Calculated properties

DFT (PBEsol) run on Sc3FeO6 [Cmc21, No. 36] (remark: not the ground state) finished: largest on-site spin moment = 3.763 μ_B, median energy of optical transitions = 6.724 eV
r2SCAN+rVV10 run on Ba2FeCuO4 [C2/m], at 4.5 GPa finished: largest on-site spin moment = 2.529 μ_B
HSE06 hybrid DFT run on Bi2RuCoO6 [C2/m, No. 12] finished: largest on-site spin moment = 1.109 μ_B
HSE06 hybrid DFT run on NiOF3 [C2/m] finished: largest on-site spin moment = 2.134 μ_B